DFT results

[r2SCAN with HSE06 band edges] brannerite-type cadmium metavanadate (space group C2/m), Cl on the O site (Cl_O), 4i site, fractional coordinates 0.33, 0, 0.87, growth regime where this defect forms most readily (remark: further charges may be stable): ΔEf(q = +1) with the Fermi energy at the VBM = -1.44 eV, ΔEf(q = 0) with the Fermi energy at the VBM = 0.92 eV
[r2SCAN with HSE06 band edges] Ca3Al2As4 (space group C2/c), Al self-interstitial (Al_i), under the most favorable growth conditions for the defect: defect formation energy E^f for a mid-gap Fermi level = 2.75 eV